Computed values

Calculations on stannite CuInMn$_{2}$Se$_{4}$ (-2.25% biaxial strain in the (001) plane) with PBEsol+DMFT yield a highest long-lived on-site d-electron moment in the paramagnetic (PM) phase of 4.802 Bohr magnetons and a largest instantaneous d-shell magnetic moment of 4.823 Bohr magnetons.
Calculations on Bi$_{3}$SbSe$_{6}$ in R3m with PET-OMAD-S+D3(BJ) (machine-learned potential) yield an elastic constant C$_{44}$ of 39.88 GPa and a VRH Poisson's ratio of 0.287.
With vdW-DF, we obtain for Ca$_{4}$SSe$_{7}$Si$_{2}$ in Pm an atomic volume of 27 Å^3/atom.
Calculations on CNVW$_{3}$ in Imm2 (+3% biaxial strain in the (010) plane) with PET-MAD-S 1.6 (machine-learned potential) yield an E(ε) − E(0) of 32.60 meV atom⁻¹ and an average in-plane stress (σ$_{xx}$ + σ$_{yy}$)/2 (tensile > 0) of 13.03 GPa.